{"formula": "CaZn₃S₄", "sg": "No. 38", "xc": "DFT (PBE)", "effective mass of electrons [m0]": 0.21}